Within r2SCAN+U, monoclinic KMgFe(PO$_{4}$)$_{2}$ [P2$_{1}$/c, monoclinic] is found to have an electrons per atom (filled shells, O 2p) of 5.1 and a band centre from the valence band top (filled shells, O 2p) of -2.79 eV.
Rb5Fe3O6 [I-42d] was studied in r2SCAN+U, where its energy above hull equals 3 meV/atom and its density equals 4.13 g/cm³.
Within r2SCAN+rVV10, AgTaNbS4 [P3m1] is found to have an interband ε2 (0.5 eV) of 0.11, an interband ε2 (0.75 eV) of 0.00, an interband ε2 (1 eV) of 0.01, an interband ε2 (1.25 eV) of 1.8, an interband ε2 (1.5 eV) of 5.8 and an interband ε2 (2 eV) of 4.4.
MoSe4Br [P-1] was studied in r2SCAN+rVV10, where its formation energy equals -0.44 eV/atom.
Within r2SCAN, tetragonal BaPtZn$_{2}$Ge (barium platinum zinc germanide) [I4mm, tetragonal] is found to have an absorption of a small sphere in water (400 to 700 nm) of 17 μm²/μm³ and an absorption of a small sphere in water (700 to 1350 nm) of 4.9 μm²/μm³.
tetragonal AgGaSnSe$_{4}$ (silver gallium tin selenide) [I$\bar{4}$, tetragonal] was studied in r2SCAN+rVV10, where its shear modulus equals 15.9 GPa, its Young's modulus equals 41.4 GPa, its Poisson ratio equals 0.30, its density equals 5.44 g/cm³, its hydrostatic bulk modulus equals 34.2 GPa and its universal anisotropy index equals 1.3. In the lab, AgGaSnSe4 (tetragonal) shows a density of 5.419 g/cm³ (calculated from X-ray cell).
monoclinic K$_{2}$SrCu$_{2}$Cl$_{6}$ (potassium strontium copper chloride) [C2/m, monoclinic] was studied in r2SCAN+rVV10, where its electron effective mass equals 0.50 m_e.
tetragonal La$_{4}$GaGe$_{2}$ (lanthanum gallium germanide) [I$\bar{4}$2d, tetragonal] was studied in r2SCAN, where its quadrupole coupling size (Ga) equals 3.07 MHz, its highest NQR line (Ga) equals 1.53 MHz, its field gradient Vzz (Ge) equals -3.12 ×10²¹ V/m², its field gradient's asymmetry (Ge) equals 0.63, its quadrupole coupling size (Ge) equals 14.8 MHz and its highest NQR line (Ge) equals 2.38 MHz.
Within r2SCAN, NiPd2 [I4/mmm] is found to have a states at the Fermi level per eV per atom of its element (Ni 3d) of 1.24 and a states at the Fermi level per eV per atom of its element (Pd 4d) of 0.51.
monoclinic C$_{7}$H$_{9}$NO$_{3}$ [P2$_{1}$/c, monoclinic] was studied in r2SCAN+rVV10, where its field gradient Vzz (N) equals 1.14 ×10²¹ V/m², its field gradient's asymmetry (N) equals 0.42, its quadrupole coupling size (N) equals 0.562 MHz and its highest NQR line (N) equals 0.480 MHz.
The 237Np Mössbauer spectrum of tetragonal K$_{3}$NpO$_{2}$F$_{5}$ [I4$_{1}$/amd, tetragonal] was studied in r2SCAN, where its isomer shift against NpAl2 (Np) equals -54 mm/s.
monoclinic KLaP$_{4}$O$_{12}$ [P2$_{1}$, monoclinic] was studied in r2SCAN, where its elastic constant (C44) equals 26.1 GPa, its elastic constant (C55) equals 46.1 GPa, its elastic constant (C66) equals 36.8 GPa, its elastic constant (C15) equals -6.1 GPa, its elastic constant (C25) equals -9.1 GPa and its elastic constant (C35) equals -0.8 GPa.